1. diamond cubic Si in Fd-3m, cubic, As_Si–Pt_Si pair, charge -1, spin 1, about C3v symmetry, nucleus: Si with 3 Si at 2.34 to 2.36 Å and 1 As at 2.37 Å, 3.88 Å from the atom with the most spin, mean of 3 alike: HSE06 (remark: the ground state is unsure; sensitive to the k-mesh; rough, as it's sensitive to the k-mesh; the isotropic part lacks core polarization) weakest principal silicon-29 hyperfine coupling -8.92 MHz, ²⁹Si hyperfine parameter A2 (principal values ordered by magnitude) -9.04 MHz, ²⁹Si HF tensor principal value Aii (largest in magnitude) -12.7 MHz
2. 4H-SiC in P63mc, Cl on C's site next to a vacancy of C, 4H polytype, charge +2, spin 1/2, on the quasi-cubic site of C and the quasi-cubic site of C, about C1 symmetry, nucleus: Si with 3 C at 1.87 to 1.90 Å and 1 Si at 2.65 Å, with the most spin: HSE06 (remark: the isotropic part lacks core polarization) weakest principal silicon-29 hyperfine coupling -213 MHz, ²⁹Si hyperfine parameter A2 (principal values ordered by magnitude) -215 MHz, ²⁹Si HF tensor principal value Aii (largest in magnitude) -312 MHz